First-principles data

With r2SCAN0, we obtain for SnPdSi$_{22}$O$_{48}$ in C2/m an E$_f$ of -2.8 eV per atom.